{"formula": "B2PN", "sg": "#160", "xc": "PBEsol", "remark": "doubtful: the gap is so narrow that the bands may be crossed or inverted", "calculated lowest direct bandgap [eV]": 1.324}
{"formula": "CdRh2Al", "sg": "Fm-3m", "xc": "PBEsol", "incompressibility [GPa]": 189}
{"formula": "Li2InGaS3Se", "sg": "#1", "xc": "PBEsol", "harmonic mean of the directional hole effective masses [m₀]": 0.580, "arithmetic mean of the Voigt and Reuss shear moduli [GPa]": 17.78, "Young's modulus (Voigt–Reuss–Hill average) [GPa]": 46.60, "highest Gamma-point phonon wavenumber of the calculated cell [cm^-1]": 386.4, "E_mix (ref. Li2In2S3Se and Li2Ga2S3Se, both C2) [meV/atom]": 1.087, "VRH Poisson's ratio": 0.310}
{"formula": "LaHBrI", "sg": "#160", "case": "at p = 1 GPa", "xc": "rVV10", "cell volume per atom [Å³ per atom]": 27}
{"formula": "Sc2S2Se", "sg": "Immm", "xc": "optB88-vdW", "formation energy [eV atom⁻¹]": -2.1}
{"formula": "Cu4SnSiS6", "sg": "#8", "xc": "SevenNet-0+D3(BJ) (machine-learned potential)", "cell volume per atom [Å³ per atom]": 18}
{"formula": "GaAlS3", "sg": "R3c", "xc": "r2SCAN", "remark": "doubtful", "conduction-band effective mass [m₀]": 0.50}
{"formula": "Cd2Pb2SSe3", "sg": "#156", "xc": "HSE06", "calculated lowest direct bandgap [eV]": 2.095}
{"formula": "VSi2I6", "sg": "#12", "xc": "rVV10", "incompressibility [GPa]": 21}
{"formula": "HfCrSi2C4", "sg": "#156", "xc": "LDA", "remark": "doubtful: it includes the strain energy of another functional's geometry", "formation energy [eV atom⁻¹]": 0.1}
{"formula": "Al4GeO8", "sg": "#12", "case": "-1% strain applied along the [100] axis", "xc": "MACE-MPA-0 (machine-learned potential)", "elastic strain energy [meV/atom]": 0.542, "uniaxial stress (+ tensile, − compressive) [GPa]": -1.629}
{"formula": "Mg2Cd2S3Se", "sg": "#156", "xc": "HSE06", "calculated lowest direct bandgap [eV]": 2.354}
{"formula": "HfTaW2Si2", "sg": "#42", "xc": "OFR2", "cell volume per atom [Å³ per atom]": 15}
{"formula": "MgZn4S5", "sg": "#82", "xc": "PBEsol", "θD from elastic constants [K]": 348.1}
{"formula": "In2GaB6", "sg": "R-3m", "xc": "SG4", "cell volume per atom [Å³ per atom]": 11}
{"formula": "TiCuZnGa", "sg": "#47", "xc": "PET-OMat-S (machine-learned potential)", "cell volume per atom [Å³ per atom]": 15}
{"formula": "wurtzite magnesium telluride", "xc": "PBEsol", "average lattice thermal conductivity at 300 K [W/m·K]": 8.193, "κph(300 K) perpendicular to the c axis [W/m·K]": 7.778, "c-axis phonon thermal conductivity κph at T = 300 K [W/m·K]": 9.022, "Tr(κL)/3 at 300 K with zero isotopic mass variance [W/m·K]": 8.416}
{"formula": "Ti2NbGe3", "sg": "P-6m2", "xc": "vdW-DF3-opt1", "N(E) within ~0.2 eV of EF [states/eV per atom]": 0.618}
{"formula": "LiVTe2", "sg": "#194", "xc": "r2SCAN", "lowest optical phonon frequency at Γ (imaginary shown as negative) [cm^-1]": 36.07}
{"formula": "Ta2NbCN2", "sg": "Ama2", "xc": "HISS+SOC", "calculated band-gap energy [eV]": 0.0}
{"formula": "CsCu", "sg": "#221", "xc": "r2SCAN", "remark": "without LO-TO splitting", "highest-frequency Γ mode without LO–TO splitting [cm^-1]": 72}
{"formula": "Ga2Al2N3P", "sg": "#35", "xc": "HSE06", "lowest optical phonon frequency at Γ (imaginary shown as negative) [cm^-1]": 156.0}
{"formula": "CuGa2AsS2", "sg": "#119", "xc": "PET-MAD-S 1.6 (machine-learned potential)", "cell volume per atom [Å³ per atom]": 20}
{"formula": "CeCoGe3", "sg": "#107", "xc": "r2SCAN", "lowest optical phonon frequency at Γ (imaginary shown as negative) [cm^-1]": 104.3}
{"formula": "NaSrCO3F", "sg": "#187", "xc": "r2SCAN", "cell volume per atom [Å³ per atom]": 15}
{"formula": "InAl4SbAs4", "sg": "#160", "xc": "r2SCAN", "lowest optical phonon frequency at Γ (imaginary shown as negative) [cm^-1]": 39.91}
{"formula": "NiPtPd8Bi2", "sg": "C2/m", "case": "at 1.5 GPa", "xc": "PBEsol", "lowest optical phonon frequency at Γ (imaginary shown as negative) [cm^-1]": 72.90}
{"formula": "HfNbCGa", "sg": "#186", "xc": "HSE06", "calculated band-gap energy [eV]": 0.0}
{"formula": "γ-Si3N4", "sg": "Fd-3m", "case": "+3% biaxial strain in the (111) plane", "xc": "r2SCAN", "lowest optical phonon frequency at Γ (imaginary shown as negative) [cm^-1]": 296.1}
{"formula": "LuLaC2", "sg": "#166", "xc": "PBEsol", "lowest optical phonon frequency at Γ (imaginary shown as negative) [cm^-1]": 99.43}
{"formula": "LiRh2Ge", "sg": "#225", "xc": "r²SCAN-L", "N(E) within ~0.2 eV of EF [states/eV per atom]": 0.271, "Fermi-surface average of vF [10⁵ m/s]": 8.035}
{"formula": "SrMgAgSn2", "sg": "#119", "case": "ε = +3% along [001], all other strain components zero", "xc": "HSE06", "calculated band-gap energy [eV]": 0.0}